DFT results

ordered Hf0.75Ti0.25N [No. 221], +3% biaxial strain parallel to (001) by DFT (PBE) => electronic DOS in a window of about ±0.2 eV centered on the Fermi energy 0.416 states/eV per atom, E_strain 33.40 meV atom⁻¹, mean in-plane stress (negative in compression) 15.35 GPa
AgCu2Co2 [R3m] by DFT (PBE) => V/N 12.9 Å³/atom
Bi1 O3 Ru1 [No. 161] by r2SCAN meta-GGA => lattice parameter a 5.748 angstrom, lattice parameter c 12.73 angstrom, ρ_calc 9.796 g/cm3, average nearest-neighbor distance 2.114 angstrom, smallest first-neighbour distance of ruthenium 2.051 angstrom, d_max from Ru to its first coordination shell 2.067 angstrom
Ca3 I8 Sn1 [No. 156], -1% biaxial strain parallel to (0001) by DFT-LDA => V/N 37.3 Å³/atom